Simulation summary

Crystal; Symmetry; Case; Functional; Remark; Result
alpha-Al2O3; R-3c; Cl on O's site next to Ge on Al's site, charge +1, spin 1/2, about C1 symmetry, nucleus: O with 3 Al at 1.86 to 1.98 Å and 1 Ge at 1.95 Å, 1.95 Å from the atom with the most spin; r²SCAN on HSE06 geometries; "this charge is never the stable one; the sign means little, as η is near 1"; quadrupole coupling eQVzz/h of ¹⁷O 2.56 MHz
monoclinic HfO₂; -; defect pair of strontium incorporated on the hafnium sublattice and tungsten incorporated on the hafnium sublattice, charge +1, spin 1/2, about C1 symmetry, nucleus: O with 2 Hf at 2.03 to 2.08 Å, 1 O at 2.07 Å and 1 Sr at 2.37 Å, with the most spin; r²SCAN on HSE06 geometries; this charge is never the stable one; "quadrupole coupling eQVzz/h of ¹⁷O -7.70 MHz; net spin on the atom (in its Voronoi cell) 0.505 electrons"